Within r²SCAN+rVV10, CdNpBr₆ (space group C2/m, #12) is found to have an average Bader volume of Cd of 17.0 Å^3, an average Bader volume of Np of 19.4 Å^3 and an average Bader volume of Br of 36.7 Å^3.